{"formula": "IrH(CO)4* → Ir(CO)4* + H* on Ir(111) precovered with 7.8 O/nm²", "case": "in-plane cell area 1.03 nm²", "xc": "harmonic transition-state theory on RPBE//rev-vdW-DF2", "remark": "the layer rearranges into a higher form than its reference, and a lower one may exist; an adsorbed state may be short-lived; may be too fast, as any rise to the separated fragments isn't counted; the reactant is unbound in this method, so this means little", "log10 k_fwd (s⁻¹) at 200 °C": 12.5, "log10 k_fwd (s⁻¹) at 300 °C": 12.6, "log10 k_fwd (s⁻¹) at 400 °C": 12.6}
{"formula": "reaction Hf(N(CH3)2)2Cp(NH)* + H* → Hf(N(CH3)2)Cp(NH)* + HN(CH3)2* on Hf/N-terminated HfN(100)", "xc": "harmonic transition-state theory on r2SCAN+rVV10//rev-vdW-DF2", "remark": "the same calculation in rev-vdW-DF2 missed its lab check on barriers; the barrier may be far too high, as the path may not begin at the reactant's lowest pose", "log10 of the forward rate coefficient in s⁻¹ per surface site at 200 °C, for unit coverages of the reactants": -9.6, "log10 of the forward rate coefficient in s⁻¹ per surface site at 300 °C, for unit coverages of the reactants": -5.7, "log10 of the forward rate coefficient in s⁻¹ per surface site at 400 °C, for unit coverages of the reactants": -2.9, "base-10 logarithm of the per-site reverse rate constant in s⁻¹ at 300 °C and unit coverages": -0.5}
{"formula": "reaction Rh(C2H4)2(acac)* → Rh(CH3C(O)CHC(CH2)O)(C2H4)2* + H* on Rh(211) precovered with 4.5 Si per nm²", "case": "1.78 nm² cell, acac: acetylacetonate", "xc": "harmonic transition-state theory on r2SCAN+rVV10//rev-vdW-DF2", "remark": "the same calculation in rev-vdW-DF2 missed its lab check on clean surfaces' barriers; the slab's lower magnetic state isn't used; may be too fast, as any rise to the separated fragments isn't counted", "log10 k_fwd (s⁻¹) at 200 °C": 8.2, "log10 k_fwd (s⁻¹) at 300 °C": 9.0, "log10 k_fwd (s⁻¹) at 400 °C": 9.7, "log₁₀ of the surface reaction probability per collision from the gas phase at 300 °C": 0.0}
{"formula": "elementary step AlH2F* → AlH2* + F* at the Al/Ru-terminated (110) surface of RuAl", "xc": "harmonic transition-state theory on r2SCAN+rVV10//rev-vdW-DF2", "remark": "the same calculation in rev-vdW-DF2 missed its lab check on barriers; the slab's lower magnetic state isn't used", "log10 k_fwd (s⁻¹) at 200 °C": -5.2, "log10 k_fwd (s⁻¹) at 300 °C": -2.0, "log10 k_fwd (s⁻¹) at 400 °C": 0.3, "base-10 logarithm of the per-site reverse rate constant in s⁻¹ at 300 °C and unit coverages": 13.1, "log₁₀ of the surface reaction probability per collision from the gas phase at 300 °C": 0.0}